[binary-encounter-Bethe (BEB) theory on G0W0 levels//ωB97X-D3(BJ)] gaseous SnMe3(OH), name: hydroxotrimethyltin (remark: not checked against measurements): total ionisation cross section σ_ion for 100 eV electrons = 15.2 Å², total ionisation cross section σ_ion for 200 eV electrons = 11.9 Å², total ionisation cross section σ_ion for 500 eV electrons = 6.91 Å², total ionisation cross section σ_ion for 1000 eV electrons = 4.16 Å²
[binary-encounter-Bethe (BEB) theory on G0W0 levels//ωB97X-D3(BJ)] gaseous AlH2(OEt), name: ethoxodihydridoaluminium (remark: not checked against measurements): total ionisation cross section σ_ion for 100 eV electrons = 10.9 Å², total ionisation cross section σ_ion for 200 eV electrons = 8.62 Å², total ionisation cross section σ_ion for 500 eV electrons = 5.03 Å², total ionisation cross section σ_ion for 1000 eV electrons = 3.04 Å²
[binary-encounter-Bethe (BEB) theory on G0W0 levels//ωB97X-D3(BJ)] gaseous NH3, name: ammonia (remark: not checked against measurements): total ionisation cross section σ_ion for 100 eV electrons = 3.15 Å², total ionisation cross section σ_ion for 200 eV electrons = 2.55 Å², total ionisation cross section σ_ion for 500 eV electrons = 1.52 Å², total ionisation cross section σ_ion for 1000 eV electrons = 0.925 Å²
[binary-encounter-Bethe (BEB) theory on G0W0 levels//ωB97X-D3(BJ)] gaseous SiH2Me2, name: dimethylsilane (remark: not checked against measurements): total ionisation cross section σ_ion for 100 eV electrons = 10.1 Å², total ionisation cross section σ_ion for 200 eV electrons = 7.68 Å², total ionisation cross section σ_ion for 500 eV electrons = 4.37 Å², total ionisation cross section σ_ion for 1000 eV electrons = 2.61 Å²
[binary-encounter-Bethe (BEB) theory on G0W0 levels//ωB97X-D3(BJ)] gaseous [InH3]2, name: indium trihydride dimer (remark: not checked against measurements): total ionisation cross section σ_ion for 100 eV electrons = 10.8 Å², total ionisation cross section σ_ion for 200 eV electrons = 8.84 Å², total ionisation cross section σ_ion for 500 eV electrons = 5.47 Å², total ionisation cross section σ_ion for 1000 eV electrons = 3.41 Å²
[binary-encounter-Bethe (BEB) theory on G0W0 levels//ωB97X-D3(BJ)] gaseous SnOCl, name: chlorooxotin (remark: not checked against measurements): total ionisation cross section σ_ion for 100 eV electrons = 8.54 Å², total ionisation cross section σ_ion for 200 eV electrons = 6.63 Å², total ionisation cross section σ_ion for 500 eV electrons = 3.82 Å², total ionisation cross section σ_ion for 1000 eV electrons = 2.30 Å²
[binary-encounter-Bethe (BEB) theory on G0W0 levels//ωB97X-D3(BJ)] gaseous Si(O)H2, name: dihydridooxosilicon (remark: not checked against measurements): total ionisation cross section σ_ion for 100 eV electrons = 5.46 Å², total ionisation cross section σ_ion for 200 eV electrons = 4.35 Å², total ionisation cross section σ_ion for 500 eV electrons = 2.56 Å², total ionisation cross section σ_ion for 1000 eV electrons = 1.55 Å²
[binary-encounter-Bethe (BEB) theory on G0W0 levels//ωB97X-D3(BJ)] gaseous HfCl2(NH2)2, name: diamidodichlorohafnium (remark: not checked against measurements): total ionisation cross section σ_ion for 100 eV electrons = 16.3 Å², total ionisation cross section σ_ion for 200 eV electrons = 12.8 Å², total ionisation cross section σ_ion for 500 eV electrons = 7.44 Å², total ionisation cross section σ_ion for 1000 eV electrons = 4.49 Å²